DFT results

r²SCAN ΔSCF on r²SCAN+rVV10 geometries gives a C atom (in C4H13N2OZr; bonded to 3 H and N; C-N 1.47 Å; one of 3 alike) of the adsorbed product of the step O-Zr(NMe2)3* + H2O → O-Zr(NMe2)2(OH)* + HNMe2 (earlier: Zr(NMe2)4 binds at O-H and loses NMe2 as HNMe2) on α-cristobalite SiO₂(101) surface with 4.9 single silanol groups per nm² (adsorbate coverage of 0.61 per nm²) (remark: not checked against measurements; the product may have lower forms) a core-level C 1s binding-energy shift (relative to C bonded to 3 H and N in gaseous Zr(NMe2)4, a mean over 8 such atoms) of 0.15 eV, an initial-state part of the C 1s shift (relative to C bonded to 3 H and N in gaseous Zr(NMe2)4, a mean over 8 such atoms) of 0.67 eV and a final-state (screening) part of the C 1s shift (relative to C bonded to 3 H and N in gaseous Zr(NMe2)4, a mean over 8 such atoms) of -0.52 eV.